[LDA] Cu3BiSe4 [P-43m]: cell volume per atom = 22.1 Å³ per atom
[PBE0] H2HgF4 [C2/m], at 6 GPa: calculated minimum direct energy gap = 5.309 eV
[PET-OMat-S (machine-learned potential)] LaPdIn2Si [Imm2]: Hill-averaged shear modulus G_H = 31.17 GPa, Hill-averaged Young's modulus = 81.81 GPa, Hill-averaged Poisson ratio = 0.312, polycrystalline P-wave velocity = 3.927 km/s, polycrystalline transverse sound velocity = 2.052 km/s, θ_D from elastic constants = 241.9 K
[HLE17] Ga2AsPSe6Te2 [P1]: calculated energy band gap = 0.82 eV